(2×1)-reconstructed Si$_{0.5}$Ge$_{0.5}$(100) surface with each dimer atom terminated by one hydrogen atom, etch step F2(g) → F (on a further Si) + F (on the site's own Ge), with the surface's Si-Ge and Ge-Si parted, and Si-Ge formed (the first reaction of F2 near the Ge-Ge back bond of (*Ge)(*Si)(*SiH)GeH), at a site with one Ge that starts bonded to H at 1.54, Si at 2.40, Si at 2.46 and Ge at 2.44 Å, 1.22 nm² cell
functional: HSE06-D3(BJ)//r2SCAN+rVV10
remark: its k-points omit Γ, so the gap may be too wide; one random arrangement of the alloy
calculated initial thin-slab band gap including surface states: 2.07 eV
energy of the highest occupied state of the initial slab, referenced to vacuum: -5.27 eV
E$_{LUMO}$ (slab, before reaction, vs. vacuum): -3.20 eV
calculated band gap of the thin slab with adsorbed products, including surface states: 1.84 eV

α-cristobalite SiO2(101) with 4.9 single silanols per nm², reaction O-AlMeCl* + H2O2 → O-AlCl(OMe)* + H2O (oxidant's insertion; following O-H* + AlMe2Cl → O-AlMeCl* + CH4; the grafted Al is bonded to one O and one OH of the surface), 1.63 nm² cell
functional: HSE06-D3(BJ)//r2SCAN+rVV10
calculated band gap of the thin slab before the reaction step (surface states included): 6.39 eV
energy of the slab's highest occupied state with respect to vacuum prior to reaction: -7.99 eV
pre-reaction slab LUMO (vs. vacuum): -1.60 eV
calculated thin-slab band gap including surface states after the reaction and removal of any gaseous product: 5.99 eV
position of the slab's highest filled level on the vacuum scale following the reaction and release of any volatile product: -7.66 eV
slab LUMO energy relative to vacuum after the reaction step (any gaseous product removed): -1.67 eV

NH$_2$/NH-terminated a-Si$_3$N$_4$ (4.3 NH$_2$ nm⁻², 4.3 NH nm⁻²), etch step (*N)3Si(OH) + H2O(g) → (*N)2Si(OH)2 + *NH (H2O breaking the Si-N back bond), at the Si atom initially bonded to one O (1.65 Å) and three N (1.73, 1.78, 1.79 Å), 1.79 Å bond cleaved, 1.16 nm² surface cell
functional: HSE06-D3(BJ)//r2SCAN+rVV10
remark: one patch of a glass that a learned potential made; one site of one small amorphous model; the surface is metastable, as it has a lower form
calculated initial thin-slab band gap including surface states: 4.40 eV
energy of the highest occupied state of the initial slab, referenced to vacuum: -5.23 eV
E$_{LUMO}$ (slab, before reaction, vs. vacuum): -0.84 eV
calculated transition-state bandgap of the thin slab with surface states: 4.54 eV

(110) surface of silicon with every outermost atom terminated by a single hydrogen atom, etch step (*Si)SiH3 + *Si-H → *Si-*Si + SiH4(g) (SiH4 leaving, with a neighbour's H; once the site has reacted with 2 H2), 1.25 nm² surface cell
functional: r2SCAN+rVV10
remark: its k-points omit Γ, so the gap may be too wide
calculated initial thin-slab band gap including surface states: 2.11 eV

(110) surface of germanium with every outermost atom terminated by a single hydrogen atom, etch step (*Ge)(*GeH)2GeF + HF(g) + HF(g) → (*GeH)2GeF2 + *GeH + HF(g) (HF breaking the Ge-Ge back bond, with a second HF as the proton's relay), 1.36 nm² surface cell
functional: HSE06-D3(BJ)//r2SCAN+rVV10
remark: its k-points omit Γ, so the gap may be too wide
calculated initial thin-slab band gap including surface states: 2.48 eV
energy of the highest occupied state of the initial slab, referenced to vacuum: -5.36 eV
E$_{LUMO}$ (slab, before reaction, vs. vacuum): -2.88 eV
calculated thin-slab band gap including surface states after the reaction step and removal of any gaseous product: 2.49 eV
highest occupied orbital energy ε$_{HOMO}$ of the slab relative to E$_{vac}$ (post-step, any volatile product removed): -5.75 eV
lowest unoccupied energy level of the slab relative to vacuum after the reaction step and removal of any gaseous product: -3.26 eV

clean Si(001)-2×1, strained by +1.5% in its plane, neutral As atom on Si's site, 2.44 nm² supercell
functional: HSE06-D3(BJ)//r2SCAN+rVV10
remark: a carrier lies partly on the slab's underside; its electronic state is in doubt; its k-points omit Γ, so the gap may be too wide; the reference's carrier lies at the surface, so it depends on that one's depth
calculated slab HOMO–LUMO gap, As in the 6th layer: 0.16 eV
highest occupied level of the slab (with As in the sixth atomic layer, relative to vacuum): -4.89 eV
lowest unoccupied level of the slab (with As in the sixth atomic layer, relative to vacuum): -4.73 eV
calculated gap of the thin slab with its surface states (with As in the ninth atomic layer): 0.14 eV
highest occupied level of the slab (with As in the ninth atomic layer, relative to vacuum): -4.88 eV
lowest unoccupied level of the slab (with As in the ninth atomic layer, relative to vacuum): -4.74 eV

pristine (-111) facet of monoclinic-phase ZrO$_2$, etch step SF4(g) → F (on 1 Zr) + SF3 (on 1 O and 2 Zr) (SF4 breaking its S-F bond), 1.33 nm² surface cell
functional: HSE06-D3(BJ)//r2SCAN+rVV10
calculated initial thin-slab band gap including surface states: 5.25 eV
energy of the highest occupied state of the initial slab, referenced to vacuum: -7.57 eV
E$_{LUMO}$ (slab, before reaction, vs. vacuum): -2.32 eV
calculated band gap of the thin slab with adsorbed products, including surface states: 5.22 eV

slab of GaN(10-10) with one OH adsorbed at each top-layer Ga site and one H at each top-layer N site, etch step *Ga + *NH + HF(g) + H2O(g) → *Ga-F + *NH-H + H2O(g) (HF splitting its H-F bond over Ga and NH, with H2O as the proton's relay), 0.99 nm² surface cell
functional: r2SCAN+rVV10
calculated initial thin-slab band gap including surface states: 2.88 eV

bare (0001) surface of hexagonal La$_2$O$_3$, etch step *OH + *OH → *O + H2O(g) (H2O forming from OH and a neighbouring OH; once the site has reacted with 2 HF), 1.20 nm² surface cell
functional: r2SCAN+rVV10
remark: the initial surface may have a lower form
calculated initial thin-slab band gap including surface states: 4.19 eV

bare a-Al$_2$O$_3$, etch step ClF3(g) → ClF2 (on 1 Al and 1 O) + F (on 1 Al) (ClF3 breaking its Cl-F bond), 1.11 nm² surface cell
functional: HSE06-D3(BJ)//r2SCAN+rVV10
remark: a lower product lies off this path; one patch of a glass that a learned potential made
calculated band gap of the thin slab with adsorbed products, including surface states: 4.37 eV

clean AlN(11-20) surface, neutral Ca atom on Al's site, 1.07 nm² supercell
functional: HSE06-D3(BJ)//r2SCAN+rVV10
remark: includes a rearrangement of the surface; its k-points omit Γ, so the gap may be too wide
calculated slab gap with surface states, Ca in the topmost atomic layer: 1.65 eV
energy of the highest occupied slab level, Ca in the top atomic layer, vacuum-referenced: -5.25 eV
LUMO of the slab with Ca in the top atomic layer vs. vacuum: -3.60 eV
calculated band gap of the slab model including surface states for Ca located in the second atomic layer: 2.08 eV
slab HOMO level with Ca in the first subsurface atomic layer, relative to vacuum: -6.31 eV
vacuum-aligned LUMO of the slab with calcium in the second atomic layer: -4.23 eV

otherwise clean AlAs(110), reaction CH3* + H* → CH4(g) (recombinative desorption) at two top atoms that face each other across a trough (Al-CH3 and As-H), 1.36 nm² cell
functional: r2SCAN+rVV10
remark: its k-points omit Γ, so the gap may be too wide
calculated band gap of the thin slab before the reaction step (surface states included): 1.74 eV
calculated transition-state bandgap of the thin slab with surface states included: 1.81 eV
calculated thin-slab band gap including surface states after the reaction and removal of any gaseous product: 1.85 eV

rutile GeO$_2$(110) covered by 5.6 terminal F and 5.6 bridging F atoms per nm², etch step *GeF + HF(g) → *GeF-F + H (on 1 O) (HF splitting its H-F bond), 1.07 nm² surface cell
functional: HSE06-D3(BJ)//r2SCAN+rVV10
remark: other bonds change too; sensitive to the slab's thickness
calculated transition-state bandgap of the thin slab with surface states: 3.92 eV

hydroxylated m-HfO$_2$(001) (7.6 bridging OH nm⁻²), reaction O-H* + O-Si(SiCl3)Cl2* → (O)2Si(SiCl3)Cl* + HCl (later ligand exchange; following O-H* + Si2Cl6 → O-Si(SiCl3)Cl2* + HCl; the grafted Si is bonded to two O and one OH of the surface; SiCl3 = trichlorosilyl), 1.06 nm² supercell
functional: HSE06-D3(BJ)//r2SCAN+rVV10
calculated band gap of the thin slab before the reaction step (surface states included): 4.78 eV
energy of the slab's highest occupied state with respect to vacuum prior to reaction: -7.55 eV
pre-reaction slab LUMO (vs. vacuum): -2.78 eV
calculated thin-slab band gap including surface states after the reaction and removal of any gaseous product: 5.56 eV
position of the slab's highest filled level on the vacuum scale following the reaction and release of any volatile product: -7.85 eV
slab LUMO energy relative to vacuum after the reaction step (any gaseous product removed): -2.29 eV

(110)-oriented GaP surface, otherwise free of adsorbates, reaction AsH2* → AsH* + H* (decomposition of an adsorbed fragment; the group's H moves to a surface P atom that is three or more bonds from its site, and its As atom bonds to a surface P atom that is three or more bonds from its site) at two bonded surface atoms (Ga-AsH2 and P-H), 1.25 nm² supercell
functional: HSE06-D3(BJ)//r2SCAN+rVV10
remark: its electronic state is in doubt; its k-points omit Γ, so the gap may be too wide; the saddle may be that of another motion
calculated transition-state bandgap of the thin slab with surface states included: 0.49 eV

bixbyite-structured Y$_2$O$_3$ (111) surface without adsorbates, etch step *OH + *OH → *O + H2O(g) (H2O forming from OH and a neighbouring OH; once the site has reacted with 2 HBr), 1.94 nm² surface cell
functional: HSE06-D3(BJ)//r2SCAN+rVV10
remark: the initial surface may have a lower form
calculated initial thin-slab band gap including surface states: 4.38 eV
energy of the highest occupied state of the initial slab, referenced to vacuum: -6.58 eV
E$_{LUMO}$ (slab, before reaction, vs. vacuum): -2.21 eV

In$_{0.5}$Ga$_{0.5}$As(110) (clean surface), etch step *AsH + HBr(g) → Br (on 1 In) + *AsH-H (HBr splitting its H-Br bond; once the site has reacted with 1 HBr), 1.46 nm² surface cell
functional: HSE06-D3(BJ)//r2SCAN+rVV10
remark: its k-points omit Γ, so the gap may be too wide; the alloy is an ordered stand-in
calculated initial thin-slab band gap including surface states: 2.00 eV
energy of the highest occupied state of the initial slab, referenced to vacuum: -5.78 eV
E$_{LUMO}$ (slab, before reaction, vs. vacuum): -3.78 eV
calculated transition-state bandgap of the thin slab with surface states: 1.94 eV
calculated band gap of the thin slab with adsorbed products, including surface states: 1.97 eV

H-covered AlN(0001)-2×2 with N adatoms, neutral As atom on N's site, 1.00 nm² cell
functional: HSE06-D3(BJ)//r2SCAN+rVV10
remark: includes a rearrangement of the surface; its k-points omit Γ, so the gap may be too wide
calculated gap of the thin slab with its surface states (with As in the fourth atomic layer): 4.02 eV
highest occupied level of the slab (with As in the fourth atomic layer, relative to vacuum): -5.79 eV
lowest unoccupied level of the slab (with As in the fourth atomic layer, relative to vacuum): -1.78 eV
calculated slab HOMO–LUMO gap, As in the 6th layer: 4.33 eV
highest occupied level of the slab (with As in the sixth atomic layer, relative to vacuum): -6.12 eV
lowest unoccupied level of the slab (with As in the sixth atomic layer, relative to vacuum): -1.79 eV

H-terminated 4H-SiC(000-1) (one H per surface C atom), etch step (*Si)CH3 + H(g) → *Si• + CH4(g) (H• breaking the last C-Si back bond, from the C side; once the site has reacted with 2 H2), 0.98 nm² surface cell
functional: HSE06-D3(BJ)//r2SCAN+rVV10
remark: on the hexagonally stacked one of this polytype's two terraces
calculated initial thin-slab band gap including surface states: 3.47 eV
energy of the highest occupied state of the initial slab, referenced to vacuum: -4.69 eV
E$_{LUMO}$ (slab, before reaction, vs. vacuum): -1.22 eV
calculated transition-state bandgap of the thin slab with surface states: 2.11 eV

H-covered AlN(000-1), reaction AlCH3(g) + H* → AlH(CH3)* (insertion in a surface bond) at a surface N atom, H on three top atoms in four, 1.00 nm² cell
functional: HSE06-D3(BJ)//r2SCAN+rVV10
remark: its k-points omit Γ, so the gap may be too wide
calculated band gap of the thin slab before the reaction step (surface states included): 4.06 eV
energy of the slab's highest occupied state with respect to vacuum prior to reaction: -4.77 eV
pre-reaction slab LUMO (vs. vacuum): -0.71 eV
calculated transition-state bandgap of the thin slab with surface states included: 2.73 eV
calculated thin-slab band gap including surface states with the products adsorbed: 4.54 eV

diamond(111), with one H on each top C atom, etch step (*C)2CH2 → the surface without it + CH2(g) (CH2 leaving; once the site has reacted with 1 H2), 0.88 nm² cell
functional: HSE06-D3(BJ)//r2SCAN+rVV10
remark: its k-points omit Γ, so the gap may be too wide
calculated initial thin-slab band gap including surface states: 3.72 eV
energy of the highest occupied state of the initial slab, referenced to vacuum: -4.38 eV
E$_{LUMO}$ (slab, before reaction, vs. vacuum): -0.66 eV
calculated transition-state bandgap of the thin slab with surface states: 2.04 eV
calculated thin-slab band gap including surface states after the reaction step and removal of any gaseous product: 2.74 eV
highest occupied orbital energy ε$_{HOMO}$ of the slab relative to E$_{vac}$ (post-step, any volatile product removed): -3.66 eV

fluorinated anatase TiO$_2$(101) carrying 5.2 on-top (terminal) and 5.2 bridging F per square nanometre, etch step *TiF + HF(g) → *TiF-F + H (on 1 O), where F is shared with Ti (HF splitting its H-F bond), at a site with one Ti that starts bonded to O at 1.86, O at 1.93, O at 1.93, O at 1.96, O at 2.00 and F at 1.98 Å, 1.16 nm² cell
functional: HSE06-D3(BJ)//r2SCAN+rVV10
calculated initial thin-slab band gap including surface states: 4.07 eV
energy of the highest occupied state of the initial slab, referenced to vacuum: -10.55 eV
E$_{LUMO}$ (slab, before reaction, vs. vacuum): -6.48 eV
calculated transition-state bandgap of the thin slab with surface states: 4.09 eV